First-principles data

When a free pair of neutral copper and tin atoms (lowest state found, E(AB) − E(A) − E(B)) is calculated with scalar-relativistic LDA (remark: not checked against measurements), the interatomic potential energy U(r) at r = 1.3 Å is 37.11 eV, the interatomic potential energy U(r) at r = 1.4 Å is 22.71 eV, the interatomic potential energy U(r) at r = 1.5 Å is 13.43 eV, the interatomic potential energy U(r) at r = 1.6 Å is 7.319 eV, the interatomic potential energy U(r) at r = 1.8 Å is 0.810 eV and the interatomic potential energy U(r) at r = 2 Å is -1.836 eV.
We ran scalar-relativistic PBE0 on a free pair of neutral hydrogen and iodine atoms (lowest state found, E(AB) − E(A) − E(B)) (remark: not checked against measurements) and found that its interatomic potential energy U(r) at r = 0.6 Å is 75.16 eV, its interatomic potential energy U(r) at r = 0.7 Å is 45.55 eV, its interatomic potential energy U(r) at r = 0.8 Å is 27.11 eV, its interatomic potential energy U(r) at r = 0.9 Å is 15.30 eV, its interatomic potential energy U(r) at r = 1 Å is 7.743 eV and its interatomic potential energy U(r) at r = 1.1 Å is 2.962 eV.
When an isolated pair of neutral C and Re atoms (lowest electronic state found, relative to the separate atoms) is calculated with scalar-relativistic r²SCAN (remark: not checked against measurements), the interatomic potential energy U(r) at r = 0.5 Å is 682.4 eV, the interatomic potential energy U(r) at r = 0.6 Å is 378.1 eV and the interatomic potential energy U(r) at r = 0.7 Å is 215.1 eV.
When an isolated neutral Ag–Ag atom pair (lowest state found, E(AB) − E(A) − E(B)) is calculated with scalar-relativistic Hartree-Fock (remark: not checked against measurements), the interatomic potential energy U(r) at r = 1.4 Å is 48.04 eV, the interatomic potential energy U(r) at r = 1.5 Å is 31.60 eV, the interatomic potential energy U(r) at r = 1.6 Å is 20.43 eV, the interatomic potential energy U(r) at r = 1.8 Å is 8.230 eV, the interatomic potential energy U(r) at r = 2 Å is 2.971 eV and the interatomic potential energy U(r) at r = 2.2 Å is 0.743 eV.
When a free pair of neutral aluminum and vanadium atoms (lowest state found, E(AB) − E(A) − E(B)) is calculated with scalar-relativistic Hartree-Fock (remark: not checked against measurements), the interatomic potential energy U(r) at r = 1 Å is 70.32 eV, the interatomic potential energy U(r) at r = 1.1 Å is 46.25 eV, the interatomic potential energy U(r) at r = 1.2 Å is 31.26 eV, the interatomic potential energy U(r) at r = 1.3 Å is 21.47 eV, the interatomic potential energy U(r) at r = 1.4 Å is 15.00 eV and the interatomic potential energy U(r) at r = 1.5 Å is 10.65 eV.
We ran scalar-relativistic CCSD(T) on an isolated pair of neutral Ar and Br atoms (lowest electronic state found, relative to the separate atoms) (remark: not checked against measurements) and found that its interatomic potential energy U(r) at r = 0.9 Å is 186.4 eV, its interatomic potential energy U(r) at r = 1 Å is 125.5 eV, its interatomic potential energy U(r) at r = 1.1 Å is 83.59 eV, its interatomic potential energy U(r) at r = 1.2 Å is 55.91 eV, its interatomic potential energy U(r) at r = 1.3 Å is 37.99 eV and its interatomic potential energy U(r) at r = 1.4 Å is 26.49 eV.
When a free pair of neutral technetium and cadmium atoms (lowest state found, E(AB) − E(A) − E(B)) is calculated with scalar-relativistic r²SCAN (remark: not checked against measurements), the interatomic potential energy U(r) at r = 0.35 Å is 8224.8 eV, the interatomic potential energy U(r) at r = 0.4 Å is 5637.5 eV, the interatomic potential energy U(r) at r = 0.45 Å is 4019.5 eV, the interatomic potential energy U(r) at r = 0.5 Å is 2969.1 eV, the interatomic potential energy U(r) at r = 0.6 Å is 1702.4 eV and the interatomic potential energy U(r) at r = 0.7 Å is 990.9 eV.
When an isolated pair of neutral Cu and Os atoms (lowest electronic state found, relative to the separate atoms) is calculated with scalar-relativistic CCSD(T) (remark: not checked against measurements), the interatomic potential energy U(r) at r = 0.9 Å is 253.1 eV.
When an isolated pair of neutral Cr and Ru atoms (lowest electronic state found, relative to the separate atoms) is calculated with scalar-relativistic LDA (remark: not checked against measurements), the interatomic potential energy U(r) at r = 2 Å is -4.181 eV.
When an isolated pair of neutral K and Hg atoms (lowest electronic state found, relative to the separate atoms) is calculated with scalar-relativistic MP2 (remark: not checked against measurements), the interatomic potential energy U(r) at r = 2.8 Å is 0.405 eV, the interatomic potential energy U(r) at r = 3 Å is 0.172 eV and the interatomic potential energy U(r) at r = 3.25 Å is 0.030 eV.
We ran scalar-relativistic MP2 on a free pair of neutral sulfur and xenon atoms (lowest state found, E(AB) − E(A) − E(B)) (remark: not checked against measurements) and found that its interatomic potential energy U(r) at r = 2.6 Å is 0.801 eV, its interatomic potential energy U(r) at r = 2.8 Å is 0.400 eV, its interatomic potential energy U(r) at r = 3 Å is 0.186 eV and its interatomic potential energy U(r) at r = 3.25 Å is 0.055 eV.
We ran scalar-relativistic PBE0 on a free pair of neutral molybdenum and iridium atoms (lowest state found, E(AB) − E(A) − E(B)) (remark: not checked against measurements) and found that its interatomic potential energy U(r) at r = 0.8 Å is 662.9 eV, its interatomic potential energy U(r) at r = 0.9 Å is 391.6 eV and its interatomic potential energy U(r) at r = 1 Å is 233.9 eV.
We ran scalar-relativistic PBE0 on an isolated pair of neutral Ni and I atoms (lowest electronic state found, relative to the separate atoms) (remark: not checked against measurements) and found that its interatomic potential energy U(r) at r = 1.3 Å is 37.97 eV, its interatomic potential energy U(r) at r = 1.4 Å is 23.34 eV, its interatomic potential energy U(r) at r = 1.5 Å is 13.88 eV, its interatomic potential energy U(r) at r = 1.6 Å is 7.686 eV, its interatomic potential energy U(r) at r = 1.8 Å is 0.951 eV and its interatomic potential energy U(r) at r = 2 Å is -1.929 eV.
We ran scalar-relativistic LDA on an isolated pair of neutral S and Te atoms (lowest electronic state found, relative to the separate atoms) (remark: not checked against measurements) and found that its interatomic potential energy U(r) at r = 1.3 Å is 40.61 eV, its interatomic potential energy U(r) at r = 1.4 Å is 25.06 eV, its interatomic potential energy U(r) at r = 1.5 Å is 14.28 eV, its interatomic potential energy U(r) at r = 1.6 Å is 6.965 eV, its interatomic potential energy U(r) at r = 1.8 Å is -1.016 eV and its interatomic potential energy U(r) at r = 2 Å is -4.079 eV.
When an isolated pair of neutral Br and Tc atoms (lowest electronic state found, relative to the separate atoms) is calculated with scalar-relativistic r²SCAN (remark: not checked against measurements; r2SCAN's free Tc atom has a configuration that isn't the lowest in CCSD(T)), the interatomic potential energy U(r) at r = 1 Å is 180.7 eV, the interatomic potential energy U(r) at r = 1.1 Å is 115.2 eV, the interatomic potential energy U(r) at r = 1.2 Å is 73.26 eV, the interatomic potential energy U(r) at r = 1.3 Å is 46.50 eV, the interatomic potential energy U(r) at r = 1.4 Å is 29.45 eV and the interatomic potential energy U(r) at r = 1.5 Å is 18.08 eV.
When a free pair of neutral chlorine and thallium atoms (lowest state found, E(AB) − E(A) − E(B)) is calculated with scalar-relativistic CCSD(T) (remark: not checked against measurements; lacks spin-orbit coupling, which matters here), the interatomic potential energy U(r) at r = 1.6 Å is 10.64 eV, the interatomic potential energy U(r) at r = 1.8 Å is 1.966 eV, the interatomic potential energy U(r) at r = 2 Å is -2.010 eV and the interatomic potential energy U(r) at r = 2.2 Å is -3.691 eV.